Computed values

| crystal | case | functional | remark | core-level O 1s binding energy (from the vacuum level of the adsorbate-free surface, calibrated to one measured line) [eV] | core-level O 1s binding-energy shift (relative to the substrate's own line) [eV] |
|---|---|---|---|---|---|
| amorphous SiO2 with a surface OH density of 4.1 nm⁻² | surface O atom (bonded to Si, and to Hf of the adsorbate; 0.6 Å below the adsorbate-free surface's top heavy atom) beside reacted HfCp(NMe2)3 (turned into C11H24HfN3 (with H from the slab, on O)), coverage 0.69 per nm² | HSE06 ΔSCF on r2SCAN+rVV10 geometries | its lab check passed, but had no case like this; one small patch, and a learned potential made the glass; the surface is metastable, as it has a lower form; other products may be lower | 536.26 | -1.91 |
| amorphous HfO2 with a surface OH density of 6.7 nm⁻² | O atom (bonded to C and Si, and to Hf of the surface) of intact adsorbed SiMe3(OEt), coverage 0.84 per nm² | PBEsol ΔSCF on r2SCAN+rVV10 geometries | its lab check passed, but had no case like this; one small patch, and a learned potential made the glass | 537.11 | 2.60 |
| amorphous Al2O3 with a surface OH density of 7.2 nm⁻² | surface O atom (bonded to H and Al, and to Si of the adsorbate; 0.5 Å below the adsorbate-free surface's top heavy atom) beside intact adsorbed SiBr4, coverage 0.90 per nm² | HSE06 ΔSCF on r2SCAN+rVV10 geometries | its lab check passed, but had no case like this; one small patch, and a learned potential made the glass; the surface is metastable, as it has a lower form; at best metastable, as a reacted form is lower | 538.30 | 2.30 |